DFT results

Measurements on GaAs (F-43m) find a band gap of 1.4 eV (cubic, 298 K). Calculations on GaAs with rSCAN yield a theoretical min. direct gap of 0.914 eV.
Calculations on LuPb2TaO6 (P4/mmm) with r2SCAN meta-GGA yield a theoretical min. direct gap of 1.459 eV.
Calculations on BaCdOS (Cmcm) (constrained to the BaZnOS lattice) with HSE06@PBE yield a theoretical min. direct gap of 3.062 eV.
In the lab, CdSe (wurtzite, P63mc) at ambient pressure shows a band gap of 1.73 eV. With r2SCAN0, we obtain for wurtzite CdSe (P63mc) (at a pressure of 2 GPa) a theoretical min. direct gap of 2.781 eV.